{"compound": "C", "space_group": "Fd-3m", "system": "F_C, charge +2, spin 1/2, about C3v symmetry, nucleus: F with 1 C at 1.46 Å, part of the defect, 1.95 Å from the atom with the most spin", "method": "PBEsol on HSE06 geometries", "net spin within the atom's Voronoi cell [electrons]": 0.064}
{"compound": "hafnon (HfSiO4)", "system": "Vac_Hf, charge -3, spin 1/2, about Cs symmetry, nucleus: Si with 4 O at 1.58 to 1.66 Å, 3.24 Å from the atom with the most spin", "method": "DD-PBE0 on HSE06 geometries", "remark": "this charge is never the stable one", "net spin within the atom's Voronoi cell [electrons]": 0.000}
{"compound": "Si", "system": "Fe_i–In_Si, charge +1, spin 2, about Cs symmetry, nucleus: In with 4 Si at 2.50 to 2.65 Å and 1 Fe at 2.77 Å, part of the defect, 2.77 Å from the atom with the most spin", "method": "PBEsol on HSE06 geometries", "remark": "another electronic state than HSE06's; not a gapped ground state in this method", "net spin within the atom's Voronoi cell [electrons]": 0.095}
{"compound": "bixbyite In2O3", "space_group": "Ia-3", "system": "Vac_In, charge +2, spin 3/2, on the In site with 6 O at a mean 2.19 Å, about C2 symmetry, nucleus: In with 6 O at 2.15 to 2.24 Å, 4.79 Å from the atom with the most spin", "method": "r2SCAN on HSE06 geometries", "remark": "a lower, rearranged state exists; the state is in doubt; the ground state is unsure", "net spin within the atom's Voronoi cell [electrons]": 0.000}
{"compound": "Si2N2O", "space_group": "Cmc21", "system": "vacancy of O next to interstitial H, charge -2, spin 1/2, about C1 symmetry, nucleus: Si with 1 H at 1.56 Å, 3 N at 1.89 to 2.03 Å and 1 Si at 2.29 Å, with the most spin", "method": "PBEsol on HSE06 geometries", "net spin within the atom's Voronoi cell [electrons]": 0.285}
{"compound": "monoclinic ZrO2", "space_group": "P21/c", "system": "vacancy of O next to a vacancy of Zr, charge -3, spin 1/2, on the O site with 3 Zr at a mean 2.09 Å, about C1 symmetry, nucleus: Zr with 6 O at 2.05 to 2.27 Å, 3.43 Å from the atom with the most spin", "method": "PBEsol on HSE06 geometries", "net spin within the atom's Voronoi cell [electrons]": 0.280}
{"compound": "monoclinic HfO2", "system": "Vac_O–Si_Hf, charge +1, spin 1/2, on the O site with 3 Hf at a mean 2.08 Å, about C1 symmetry, nucleus: Hf with 6 O at 2.02 to 2.29 Å, 3.8 Å from the atom with the most spin", "method": "PBEsol on HSE06 geometries", "remark": "this charge is never the stable one", "net spin within the atom's Voronoi cell [electrons]": 0.281}
{"compound": "α-Al2O3", "space_group": "R-3c", "system": "interstitial W, charge +1, spin 1/2, about Ci symmetry, nucleus: Al with 6 O at 1.83 to 1.98 Å, 3.68 Å from the atom with the most spin, mean of 2 alike", "method": "DD-PBE0 on HSE06 geometries", "net spin within the atom's Voronoi cell [electrons]": 0.002}
{"compound": "4H-SiC", "system": "Ti_Si, 4H polytype, charge -1, spin 1/2, on the quasi-cubic site of Si, about C1 symmetry, nucleus: Si with 4 C at 1.83 to 1.90 Å, 3.13 Å from the atom with the most spin", "method": "DFT-HSE06", "remark": "not fully relaxed; sensitive to the k-mesh", "net spin within the atom's Voronoi cell [electrons]": 0.009, "s-projected spin magnetization within the atom's PAW sphere [electrons]": 0.003, "PAW-sphere p spin population of the atom [electrons]": 0.004}
{"compound": "AlN", "system": "Si_N, charge +2, spin 3/2, about C3v symmetry, nucleus: Si with 4 Al at 2.39 to 2.42 Å, part of the defect and with the most spin", "method": "PBEsol on HSE06 geometries", "net spin within the atom's Voronoi cell [electrons]": 1.343}
{"compound": "quartz (SiO2)", "space_group": "P3221", "system": "Be_Si, charge -1, spin 1/2, about C1 symmetry, nucleus: Si with 4 O at 1.61 to 1.62 Å, 1.61 Å from the atom with the most spin", "method": "PBEsol on HSE06 geometries", "net spin within the atom's Voronoi cell [electrons]": 0.005}
{"compound": "A-type La2O3", "system": "Vac_La, charge 0, spin 1/2, about C1 symmetry, nucleus: La with 7 O at 2.28 to 2.79 Å, 2.63 Å from the atom with the most spin", "method": "DFT-HSE06", "remark": "a lower, rearranged state exists; the state is in doubt", "net spin within the atom's Voronoi cell [electrons]": -0.005, "PAW-sphere p spin population of the atom [electrons]": -0.001, "d-projected spin magnetization within the atom's PAW sphere [electrons]": -0.002, "f-projected spin magnetization within the atom's PAW sphere [electrons]": -0.001}
{"compound": "GaN", "system": "Pt_Ga, charge 0, spin 3/2, about C3v symmetry, nucleus: Ga with 4 N at 1.93 to 1.95 Å, 3.2 Å from the atom with the most spin, mean of 3 alike", "method": "DD-PBE0 on HSE06 geometries", "net spin within the atom's Voronoi cell [electrons]": 0.007}
{"compound": "Ge", "system": "Vac_Ge–Vac_Ge, at the measured lattice, charge -1, spin 1/2, about Cs symmetry, nucleus: Ge with 3 Ge at 2.48 to 2.50 Å, 3.42 Å from the atom with the most spin", "method": "DD-PBE0 on HSE06 geometries", "remark": "this charge is never the stable one; may be spin-contaminated", "net spin within the atom's Voronoi cell [electrons]": 0.020}
{"compound": "rutile TiO2", "space_group": "P42/mnm", "system": "Fe on Ti's site, charge 0, spin 2, about D2h symmetry, nucleus: Ti with 6 O at 1.93 to 1.99 Å, 2.9 Å from the atom with the most spin, mean of 2 alike", "method": "PBEsol on HSE06 geometries", "net spin within the atom's Voronoi cell [electrons]": 0.024}
{"compound": "beta-Si3N4", "system": "Mn_Si, charge -1, spin 2, about Cs symmetry, nucleus: Si with 4 N at 1.67 to 1.75 Å, 3.08 Å from the atom with the most spin, mean of 4 alike", "method": "PBEsol on HSE06 geometries", "net spin within the atom's Voronoi cell [electrons]": 0.021}
{"compound": "zinc blende Si0.5Ge0.5", "space_group": "F-43m", "system": "Vac_Si–P_Si, an ordered alloy, charge 0, spin 1/2, about C1 symmetry, nucleus: Si with 4 Ge at 2.40 to 2.41 Å, 2.41 Å from the atom with the most spin", "method": "DD-PBE0 on HSE06 geometries", "remark": "the ground state is unsure", "net spin within the atom's Voronoi cell [electrons]": 0.047}
{"compound": "HfZrO4", "space_group": "Pc", "system": "vacancy of Hf next to a vacancy of O, polar orthorhombic phase, Hf and Zr in alternate (001) planes, charge -3, spin 1/2, on the O site with 2 Hf and 1 Zr at a mean 2.11 Å, about C1 symmetry, nucleus: Zr with 6 O at 2.02 to 2.28 Å, with the most spin", "method": "DFT-HSE06", "net spin within the atom's Voronoi cell [electrons]": 0.397, "s-projected spin magnetization within the atom's PAW sphere [electrons]": 0.043, "PAW-sphere p spin population of the atom [electrons]": 0.005, "d-projected spin magnetization within the atom's PAW sphere [electrons]": 0.189, "f-projected spin magnetization within the atom's PAW sphere [electrons]": 0.001}
{"compound": "cassiterite (SnO2)", "system": "Fe_Sn, charge +1, spin 3/2, about D2h symmetry, nucleus: Sn with 6 O at 2.05 to 2.15 Å, 3.72 Å from the atom with the most spin, mean of 4 alike", "method": "DFT-HSE06", "remark": "the ground state is unsure", "net spin within the atom's Voronoi cell [electrons]": 0.002, "s-projected spin magnetization within the atom's PAW sphere [electrons]": 0.002, "PAW-sphere p spin population of the atom [electrons]": 0.001, "d-projected spin magnetization within the atom's PAW sphere [electrons]": -0.001}